Computed values

[PBEsol] elpasolite caesium silver antimony chloride, under biaxial strain of -1.5% in the (001) plane: strain-induced change in total energy = 2.621 meV per atom, mean in-plane stress σ∥ (positive = tensile) = -0.926 GPa
[r2SCAN+D4] rock-salt silver monochloride (space group Fm-3m), uniaxial [001] strain of +3%: strain-induced change in total energy = 2.485 meV per atom, uniaxial stress σ (positive in tension) = 1.229 GPa